First-principles data

[r²SCAN+SOC] AuAgCu2 (Pmmm), neutral Cu vacancy, cell size N_atoms = 32: DOS near EF (about ±0.4 eV) = 0.267 states/eV per atom
[OFR2] Ag2Cu4BiAsSe8 (Amm2) (remark: doubtful: it includes the strain energy of another functional's geometry): ΔEf = -0.13 eV per atom
[r2SCAN] RbK2P(110) surface (Fm-3m), 8.4 Å thick film: computed Eg (direct) = 0.442 eV
[r²SCAN+rVV10] CsO3Cl (R3m): computed electronic band gap = 5.83 eV
[rVV10] Y2O2BrI (P4mm), Se substituting for Br, 1 in 4: substitutional energy = 2.57 eV
[r2SCAN] W3Au (Fm-3m): V/N = 16.4 Å³/atom
[HSE06] Ga2SiS (I-42d), In-for-Ga substitution, 1-in-20 replacement (remark: doubtful: it includes the strain energy of another functional's geometry): substitutional energy = 0.33 eV
[HSEsol] Ta2Co (I4/mcm): computed electronic band gap = 0.00 eV [measured: band gap = 0 eV (C16, a metal, no gap)]
[HSE06] NaAg2TlSe2 (P-3m1): electron effective mass = 0.09 mₑ
[PBEsol+DMFT] RuAl2 (I4/mmm): maximum dynamically screened moment of a d shell in the paramagnetic state = 0.074 Bohr magnetons, largest instantaneous d-shell magnetic moment = 1.382 Bohr magnetons
[LDA] Sn3AsTe2(110) surface (I4/mmm), 12.1 Å thick film (remark: doubtful): DOS near EF (about ±0.2 eV) = 0.434 states/eV per atom
[optPBE-vdW] Y2ZnAl (Amm2), Cd-for-Zn substitution, 1-in-6 replacement (remark: doubtful: it includes the strain energy of another functional's geometry): substitutional energy = 0.17 eV